{"formula": "(2×2) oxygen-covered Ru(0001) surface (¼ ML in threefold hcp sites)", "case": "reaction HfCp(NMe2)3 → Hf(C5H5)(NMe2)2* + NMe2* (HfCp(NMe2)3 = (cyclopentadienyl)tris(dimethylamido)hafnium), cell footprint 1.01 nm²", "xc": "r²SCAN+rVV10", "remark": "crowded by its periodic images", "q_B(reacting Ru, TS) from Bader charge analysis [e]": 0.27, "q_B(reacting O, TS) from Bader charge analysis [e]": -1.11, "q_B(reacting Hf, TS) from Bader charge analysis [e]": 2.32, "q_B(reacting N, TS) from Bader charge analysis [e]": -1.12}
{"formula": "rutile SnO2(110) terminated by 4.7 terminal and 4.7 bridging OH groups per nm²", "case": "reaction O-H* + Ru(EtCp)2 → O-Ru(EtCp)* + EtCpH (Ru(EtCp)2 = bis(ethylcyclopentadienyl)ruthenium), cell footprint 1.29 nm²", "xc": "r²SCAN+rVV10", "remark": "sensitive to the slab's thickness", "q_B(reacting Ru, TS) from Bader charge analysis [e]": 0.84}